Computed values

CdO (P6₃mc, no. 186), under 8 GPa by HSE06 -> computed smallest direct gap 1.045 eV [experiment: CdO (rocksalt, Fm-3m) at ambient pressure: smallest direct gap 2.3 eV (optical band gap)]
HfLa₂O₂ (I4/mmm, no. 139) by HISS+SOC -> density of states within about 0.2 eV of the Fermi level 0.594 states/eV per atom
BiFePb₂O₆ (Fm3̄m, no. 225) by HSE06 (remark: doubtful) -> computed band gap 1.22 eV
GaInCu₂Pt₄ (I4/mmm, no. 139) by r²SCAN (remark: doubtful: two programs disagree under PBEsol) -> refractive index at 193 nm 1.852
NiFe₃ (Immm, no. 71), under 4 GPa by PBEsol -> net magnetic moment 2.03 μB per atom
MoNb₄Hf₄ (I4/mmm, no. 139), under uniaxial strain of +2.4% in the [100] direction by r²SCAN -> density of states within about 0.2 eV of the Fermi level 1.391 states/eV per atom, energy relative to the unstrained cell 4.666 meV/atom, uniaxial stress, positive in tension 3.473 GPa
Ca₂Sr₂Sb₂Te (I4/mmm, no. 139) by PBEsol0 -> computed band gap 1.52 eV
NiFe₂ (P3̄m1, no. 164), under biaxial strain of -1% in the (112̄0) plane by EAM (force field) -> volume 10.8 Å³ per atom